an extra Ir atom in amorphous Al2SiO5, charge +1, mean over cells; HSE06 on r²SCAN geometries (remark: not checked against measurements; a learned potential made the glass; a saddle is unconfirmed); barrier to migrate 10 Å from its lowest site 2.56 eV
clean (111) surface of rhodium, band of the symmetric Ti-Cl stretch of Cl bonded to Rh and Ti (mixed with the Rh-Cl stretch of Cl bonded to Rh and Ti; one mode per cell) at the reacting site after the step TiCl4 → TiCl3* + Cl*, 1.0 nm² cell; DFT-PBEsol (remark: such values missed their lab check in r2SCAN+rVV10; the product may have lower forms); harmonic wavenumber 320 cm-1
elementary step Ni(CO)4* → Ni(CO)3* + CO* on NiAl(110) (Al/Ni termination) precovered with 4.3 CO per nm², 0.94 nm² cell; harmonic transition-state theory on r²SCAN+rVV10//rev-vdW-DF2 (remark: the same calculation in rev-vdW-DF2 missed its lab check on clean surfaces' barriers; any barrier to entering the layer is left out; may be too fast, as any rise to the separated fragments isn't counted); log10 of the reaction probability per collision from the gas (300 °C, if the layer doesn't block it) 0.0
amorphous InGaO_x (In/Ga = 2/1), O atom (bonded to 4 In; 2.99 Å from the defect) at interstitial H (charge -1; as H on metal; nearest metals Ga at 1.6 Å, In at 2.1 Å, In at 2.6 Å, In at 3.2 Å and In at 3.5 Å); DFT-r2SCAN (remark: such values missed their lab check; a learned potential made the glass; usually not the lowest form at this charge); quadrupole coupling C_Q of ¹⁷O -2.19 MHz; field-gradient asymmetry η 0.53
InGaZnO4 (R3m) with Mn on 11.1% of the Zn sites (1.4×10²¹ cm⁻³), crystal with Ga and Zn in separate layers, periodic array of neutral dopants, at the undoped r2SCAN lattice, no spin-orbit coupling; LAK on r²SCAN geometries (remark: not checked against measurements; the valence band edge is ill-defined); shift on doping of the lowest level into which the valence band edge splits (majority spin) -0.193 eV; spectral weight of the lowest level into which the valence band edge splits (majority spin) 64 %; shift on doping of the second-lowest level into which the valence band edge splits (majority spin) 1.305 eV; spectral weight of the second-lowest level into which the valence band edge splits (majority spin) 27 %
ordered In0.5Ga0.5As, recoiling In atom, CuAu-ordered zinc blende structure, bonded to 4 As, 144-atom cell at 0 K, kicked along [-0.52 -0.3 1], 24° from pointing at a bonded neighbour, on a line that passes 1.1 Å from the As atom 2.4 Å ahead, one trajectory after a recoil of 17.2 eV; r²SCAN molecular dynamics; number of vacant As sites left 1; number of vacant Ga sites left 0.00; number of vacant In sites left 0.00; number of atoms left out of place (interstitial, shifted or on another element's site) 3; number of atoms that took a like atom's site 0.00; final distance of the struck atom from its site 0.6 Å
Cl-covered Ge(001)-2×1, reaction GeCl2(g) + Cl* → GeCl3* (insertion in a surface bond) at a surface Ge atom, 2.56 nm² cell; HSE06-D3(BJ)//r²SCAN+rVV10 (remark: not checked against measurements); activation barrier (from the adsorbed state) 0.54 eV; transition-state energy (relative to the separated reactants) 0.11 eV; reverse barrier 1.08 eV; overall barrier (largest rise from any state to a later one) 0.54 eV
an extra Na atom in amorphous HfO2, charge +1, Fermi level at mid-gap, mean over cells' lowest sites; DFT-r2SCAN (remark: not checked against measurements; a learned potential made the glass; the glass settled further in some cells); solution energy (against bulk Na) -1.56 eV; solution energy (against a free Na atom) -2.63 eV
amorphous GaZnO_x (Ga/Zn = 1/5), O atom (bonded to 4 Zn; 3.41 Å from the defect) at an O vacancy (charge 0; the missing O was bonded to 4 Zn; nearest metals Zn at 1.5 Å, Zn at 1.7 Å, Zn at 2.4 Å, Zn at 2.9 Å and Zn at 3.0 Å); HSE06 on r²SCAN geometries (remark: such values missed their lab check; a learned potential made the glass; includes a lasting rearrangement of the glass); quadrupole coupling C_Q of ¹⁷O 2.29 MHz
GaAs, interstitial W atom, net spin 1 μB at charge +1 and 0 μB at charge 0; DFT-HSE06 (remark: such values missed their lab check); emission width at 0 K (electron capture at charge +1) 0.11 eV; emission width at 0 K (hole capture at charge 0) 0.12 eV
In-Ga-Zn oxide (amorphous, 3:2:1 metal atomic ratio), O atom (bonded to 2 In and 2 Zn at 1.91 to 2.28 Å), defect-free, quenched sample 5; DFT-r2SCAN (remark: such values missed their lab check; a learned potential made the glass); quadrupole coupling C_Q of ¹⁷O 2.95 MHz; field-gradient asymmetry η 0.73
MoN in Pnma, no. 62, dissolved Fe, rich limits set by the pure elements or spontaneous vacancies, ignoring other compounds; optB86b-vdW on r²SCAN geometries (remark: the same calculation in r2SCAN missed its lab check; the perfect host can distort, which makes this less sure; this route is in doubt); equilibrium activation energy of diffusion by Mo vacancies, from its most stable site (Mo-rich) 3.42 eV; equilibrium activation energy of diffusion by Mo vacancies, from its most stable site (N-rich) 2.34 eV
anatase TiO2 in I4_1/amd, no. 141, vanadium dopant on a Ti site, charge 0, spin 1/2, about Cs symmetry, nucleus: V with 6 O at 1.77 to 2.08 Å, part of the defect and with the most spin; DD-PBE0 on HSE06 geometries (remark: transition-metal guests' couplings missed their lab check; the orbital term is left out, and may be large); isotropic ⁵¹V hyperfine coupling a -128 MHz; axial ⁵¹V hyperfine coupling b (A∥ = a + 2b) -109 MHz
InGaZnO4 in P2/m, no. 10, W-F pair (W_In–F_i), Ga and Zn ordered in rows, charge +1, spin 1/2, on the In site with 6 O at a mean 2.19 Å, about Cs symmetry, nucleus: W with 6 O at 1.74 to 2.08 Å, part of the defect and with the most spin; PBEsol on HSE06 geometries (remark: transition-metal guests' couplings missed their lab check; sensitive to the k-mesh; the orbital term is left out, and may be large; the isotropic part lacks core polarization); axial ¹⁸³W hyperfine coupling b (A∥ = a + 2b) -29.5 MHz
ZrC in Fm-3m, no. 225, vacancy-mediated Cd diffusion, on C's site, paired with a vacancy of C; PBEsol on r²SCAN geometries (remark: the same calculation in r2SCAN missed its lab check); activation energy of diffusion at a fixed vacancy concentration 3.15 eV
In-Ga-Zn oxide (amorphous, 2:3:1 metal atomic ratio), O atom (bonded to 2 In and 2 Zn at 1.92 to 2.15 Å), defect-free, quenched sample 8; DFT-r2SCAN (remark: such values missed their lab check; a learned potential made the glass); quadrupole coupling C_Q of ¹⁷O -2.27 MHz; field-gradient asymmetry η 0.56
ScCp2Cl adsorbed on Al/Sc-terminated Al3Sc(111) precovered with 2.5 (Cp) per nm², 2.03 nm² cell; RPBE//rev-vdW-DF2 (remark: the same calculation in rev-vdW-DF2 missed its lab check on clean surfaces; an adsorbed state may be short-lived); adsorption energy (negative if bound) 0.04 eV; change in adsorption energy from the clean surface (positive if weaker) 0.21 eV
Ru in P63/mmc, adsorbed atomic S on the (0001) surface, unreconstructed, with the A step (close-packed, with a square microfacet), on the vicinal (01-19) surface with terraces 10.5 Å wide on average, between A and B steps in turn, one S per 8.1 Å of step, with S at the step, bonded to 2 Ru of the step's foot, 2 Ru of the step's edge and 1 Ru of the terrace; DFT-PBEsol (remark: converged only to about 0.04 eV); change in the work function from the clean surface's 0.03 eV
atomic O adsorbed on Al/Cu-terminated η2-CuAl(001) (axes b < c < a); rev-vdW-DF2; shortest bond from adsorbate O to surface Al 1.77 Å
InP in F-43m, no. 216, recoiling P atom, bonded to 4 In, 144-atom cell at 0 K, kicked along [-0.2 -1 -0.57], 29° from pointing at a bonded neighbour, on a line that passes 1.2 Å from the In atom 2.2 Å ahead, one trajectory after a recoil of 14.3 eV; DFT-r2SCAN (remark: not checked against measurements); energy stored in the relaxed damage 5.24 eV
free-standing (001) slab of polar orthorhombic (Pca21) ZrO2 with 6 cation layers, polar axis c, 1×2 cell, with 2 × (OH⁻ added on the positive face and H⁺ added on the negative face), doped with 1 Ca for Zr and 1 O vacancy per 53 Å² cell, dopants in the middle layers; r²SCAN on r²SCAN+rVV10 geometries (remark: not checked against measurements; includes a rearrangement of a face); solution energy (taking up rock-salt CaO and giving off monoclinic ZrO2) -0.122 eV per Ca
reaction H2* → 2 H* on Si-terminated MnP-type RhSi(011) (axes b < a < c) precovered with 8.8 Cl per nm², 1.58 nm² cell; optB88-vdW//rev-vdW-DF2 (remark: the same calculation in rev-vdW-DF2 missed its lab check on clean surfaces' barriers); activation barrier from the adsorbed reactant 0.16 eV; reverse activation barrier from the separately adsorbed products 0.63 eV; energy of the transition state relative to the gas-phase reactant 0.06 eV
MgZnO2 (space group 26, Pmc2₁) with an Mo concentration of 6.6×10²⁰ cm⁻³ on Zn sites (3.12% of them), ordered alloy, periodic array of neutral dopants, at the undoped r2SCAN lattice, site symmetry 1; DFT-r2SCAN (remark: not checked against measurements; another form is close in energy, and other methods may prefer it); mean nearest-neighbor distance of Mo 2.062 Å; shortest nearest-neighbor distance of Mo 1.998 Å; longest nearest-neighbor distance of Mo 2.124 Å; displacement of Mo from the lattice site 0.41 Å; magnetic moment per dopant 2.99 μB; mean nearest-neighbor distance of the replaced atom in the undoped host 1.982 Å
GaSb in F-43m, no. 216, interstitial Na at the antiphase boundary on (110), charge +1, relative to its lowest site in the bulk; PBEsol on rescaled r²SCAN geometries (VASP) (remark: not checked against measurements); site energy (1.1 Å from the fault's middle, beside 3 Ga and 1 Sb) 0.051 eV; site energy (3.2 Å from the fault's middle, beside 4 Ga and 6 Sb) -0.048 eV